DFT results

A neutral As-on-P antisite (site 2 of 2) in La6As2P3Se in P-1 (36-atom cell) was studied in GGA-PBEsol, where its density of states within about 0.4 eV of the Fermi level equals 0.231 states/eV per atom.
Within HSE06, Va_O^× (next to 4 Sc) in YSc2O4 in Cmcm, no. 63 (42-atom cell, chemical potentials of the pure elements) (remark: doubtful: it includes the strain energy of another functional's geometry) is found to have a formation energy of 6.38 eV.